compound, space group, system, method, calculated band gap [eV], observed
MgZn4S4Se, Imm2, -, HSE, 3.1, -
tetragonal ReNi4, #87, -, HSE, 0.0, -
orthorhombic BaCaCdAs2, #36, "(110)-oriented surface, 8.6 Å film", TASK, 1.7, -
orthorhombic ordered PbSe0.8Te0.2, #71, "(010)-oriented surface, 9.3 Å film", r²SCAN, 1.0, -
monoclinic ordered Si0.5Ge0.5, #8, "(010)-oriented surface, 7.9 Å film, hydrogen-capped", HSE06@PBE, 1.8, "Si0.5Ge0.5 (alloy, amorphous): optical gap = 1.43 eV (film, hydrogenated a-Si,Ge:H, about 50 at.% Ge, magnetron sputtered, Tauc plot)"
tetragonal Y2Pt2Bi, #127, "(100)-oriented surface, 11.8 Å film", HSE03+SOC, 0.0, -
hexagonal ScTiSnN, #186, "(11-20)-oriented surface, 7.9 Å film", DFT-LDA, 0.0, -
monoclinic Rh5Cu, #12, "(110)-oriented surface, 13.6 Å film", HSE, 0.0, -
Cu2SnBi, P-3m1, "(10-10) surface, 11.0 Å film", r²SCAN, 0.0, -
La2Y2PtCu3, Pmm2, -, GGA-PBEsol, 0.0, -
tetragonal CaPt2Ga2, #139, "(100)-oriented surface, 4.1 Å film", HSEsol, 0.0, -
tetragonal Pd2AuIn2, #127, "(100)-oriented surface, 7.4 Å film", v2-sregTM, 0.0, -
orthorhombic K2Pd3Te4, #69, "(110)-oriented surface, 11.4 Å film", TASK, 0.0, -
orthorhombic NaBi3O4Br2, #38, "(110)-oriented surface, 7.8 Å film", r2SCAN+D4, 2.8, -
SrPdSb, -, "(11-20) film, about 9 Å thick (on the ordered crystal's own axes), with P for the outermost Sb", MS-PBEl, 0.0, -
cubic Mg3InO, #221, -, HSE12s, 0.0, -
hexagonal Pd6SiSb2, #189, "(10-10)-oriented surface, 12.1 Å film", r2SCAN+SOC, 0.0, -
triclinic Sr2GeAsSb, #2, "(100)-oriented surface, 13.5 Å film", GGA-PBEsol, 0.4, -
monoclinic Al2InGa3As2Sb4, #5, -, HSE, 0.0, -
trigonal MgLaNi2As2, #164, -, WC, 0.0, -
LaPt3Sb, I4mm, "(100) surface, 6.2 Å film", r2SCAN+D3(BJ), 0.0, -
Zr2Nb, P4/nmm, "(100) surface, 8.3 Å film", GGA-PBEsol, 0.0, -
hexagonal ScZr8, #191, "(10-10)-oriented surface, 22.3 Å film", HSE, 0.0, -
rhombohedral Pt2AgCu4, #160, "(11-20)-oriented surface, 4.0 Å film", HSE, 0.0, -
orthorhombic TiMo3, #71, -, GGA-PBEsol, 0.0, -
Sn2Ge2STe3, Cm, -, HSE, 0.5, -
InTeS2, R-3m, "(10-10) surface, 6.5 Å film", HSE, 0.0, -
tetragonal LaPd2GaGe, #129, "(100)-oriented surface, 6.5 Å film", HSE, 0.0, -
tetragonal Ta5Mo4Co, #123, "(110)-oriented surface, 6.8 Å film", HSE, 0.0, -
orthorhombic Y2ScAu, #44, "(100)-oriented surface, 10.7 Å film", GGA-PBEsol, 0.0, -
orthorhombic K2Ag2ZrTe4, #21, -, HSE, 2.0, -
orthorhombic Ba6Hf3ZrO14, #38, -, HSE, 5.0, -